First-principles data

A neutral Br-on-I antisite in a sheet of La2C2IBr (24-atom cell) was studied in DFT (PBEsol), where its thickness excluding van der Waals radii equals 7.079 Å, its average displacement of first-nearest-neighbor atoms away from the defect site equals -0.013 Å and its largest host-atom relaxation distance equals 0.018 Å.

Within DFT (r2SCAN), a neutral N interstitial in Sc3AlIn2N6 (space group P31m) (36-atom cell) is found to have a largest host-atom relaxation distance of 0.224 Å.

Within DFT (PBEsol), Zr3Si2GeN8 (space group C2) is found to have a CBM effective mass of 0.70 m₀.

a (110)-oriented 3C-AlN surface (10.8 Å film) was studied in HSE06@PBE, where its conduction band minimum below the vacuum level equals 2.67 eV. As measured, AlN (phase not stated) has an electron affinity of 1.9 eV (clean surface, approximate).